Simulation summary

With hybrid DFT (HSE06), we obtain for half-Heusler ScPdSb (F-43m) a computed smallest valence-to-conduction band gap at the same k-point of 1.456 eV.
Calculations on Ru2Ir (I4/mmm, no. 139) (keeping the IrPt2 lattice) with DFT (r2SCAN) (remark: doubtful) yield a phonon-limited basal-plane resistivity at 300 K of 17.79 μΩ cm, a 300 K lattice-scattering resistivity along c of 20.30 μΩ cm, an electron-phonon coupling constant λ of 1.081 and an electronic MFP λe (T = 300 K) of 3.075 nm.